Simulation summary

When Mo-site Cr impurity at the screw dislocation (b = 1/2⟨111⟩) in Mo (space group Im3̄m) (b = 1/2⟨111⟩, line direction ⟨111⟩, defect spacing of 8.1 Å along the line) is calculated with DFT (PBEsol), the nearest-neighbor distance of Cr at the dislocation core is 2.57 angstrom, the q_Löwdin(Cr) at the dislocation core is 0.31 e, the lowest-energy site to core center distance is 1.6 angstrom and the excess Voronoi volume of the lowest-energy site, evaluated in the undecorated dislocation core is 3.3 %.